Calculated properties

Calculations on La2Ir3ZnSn4 (P-4m2) with DFT-r2SCAN yield a D_calc of 10.4 g/cm³.

Calculations on Sr2Ge3O8 (C2/m) with DFT-r2SCAN yield a D_calc of 5.27 g/cm³.

Calculations on FeCoAl (P3m1) with DFT-r2SCAN yield a D_calc of 6.75 g/cm³.

With DFT-r2SCAN, we obtain for Zr8CN2 (C2/m) a D_calc of 6.45 g/cm³.

With DFT-r2SCAN, we obtain for BaCaTi2N4 (P4mm) a D_calc of 4.63 g/cm³.

With r²SCAN+rVV10, we obtain for Au3InTiTe4 (P-43m) (remark: elastically unstable) a D_calc of 7.54 g/cm³.

Calculations on FeMoO4 (P2/c) with r²SCAN+U yield a D_calc of 5.36 g/cm³. Experiment gives FeMoO4 (β (MnMoO4 type, monoclinic), C2/m) a density of 4.368 g/cm³ (X-ray density).

With r²SCAN+rVV10, we obtain for MoO2F2 (Pmc2_1) (remark: elastically unstable) a D_calc of 2.81 g/cm³. Experimentally, MoO2F2 (phase not stated) has a density of 3.494 g/cm³ (298 K).

Calculations on Mg5Ag5Ga2 (C2/m) with DFT-r2SCAN yield a D_calc of 6.17 g/cm³.

With DFT-r2SCAN, we obtain for MoRh2Zn2 (Cmmm) (remark: elastically unstable) a D_calc of 9.86 g/cm³.

Calculations on Ba2PtInO6 (R-3m) with DFT-r2SCAN yield a D_calc of 7.64 g/cm³.

With DFT-r2SCAN, we obtain for Ti4AgGaC2 (P63/mmc) a D_calc of 5.88 g/cm³.

Calculations on Cs2Sb2OF10 (P2/c) with DFT-r2SCAN (remark: elastically unstable) yield a D_calc of 4.42 g/cm³.

Calculations on C5H3ClCuN2O2 (Pbcm) with r²SCAN+rVV10 yield a D_calc of 2.33 g/cm³.

With DFT-r2SCAN, we obtain for Dy5Tl3 (P6_3/mcm) a D_calc of 10.3 g/cm³.

Calculations on Sr4CoTiO8 (Cmmm) with r²SCAN+U yield a D_calc of 5.33 g/cm³.